Calculated properties

Q: What does HSE06@PBE give for B1 zinc monoxide(001) (4.3 Å film)?
A: The theoretical energy band gap is 2.5 eV.
Experiment gives bulk ZnO (P63mc) a band gap of 3.4 eV (0 K).

Q: What does PBEsol give for a neutral missing Cu atom in ordered CuI0.25Br0.75 [P-43m] (32-atom cell)?
A: The average outward breathing displacement of the defect's nearest neighbours is -0.058 angstrom and the largest atomic shift in the host crystal is 0.187 angstrom.

Task: estimate the PBE result for neutral Li at an interstitial site in BaS2 (barium disulfide) [C2/c] (24-atom cell, Ba-rich) (remark: doubtful).
Answer: E_f -0.5 eV

Task: estimate the PBEsol result for the (100) surface of PtF4 [Fdd2] (7.0 Å film).
Answer: mean nearest-neighbour distance 1.877 angstrom, height difference between the highest and lowest nuclei in the film 7.107 angstrom and shortest nearest-neighbor distance 1.845 angstrom

Q: What does revPBE give for YPtZn(110) [I4mm] (9.9 Å film)?
A: The DOS near EF (about ±0.2 eV) is 0.441 states/eV per atom.

Task: estimate the SCAN result for a 2D form of α-titanium nitride iodide [Pmmn] (1 layer) (remark: doubtful: it includes the strain energy of another functional's geometry).
Answer: formation energy -1.5 eV per atom

Q: What does mBJ give for a neutral Sb vacancy (site 4 of 5) in Al6Sb5As [Pm] (24-atom cell) (remark: doubtful)?
A: The net spin magnetization integrated over the cell is 0.333 Bohr magnetons and the largest on-site spin moment is 0.024 Bohr magnetons.

Q: What does HSEsol give for the (111) surface of diamond cubic Si [Fd-3m] (15.7 Å film, hydrogen-capped)?
A: The E_vac − E_VBM is 5.1 eV.